First-principles data

Task: estimate the PBEsol result for WRe7 (space group Pmmm).
Answer: mean atomic volume 14.8 A^3/atom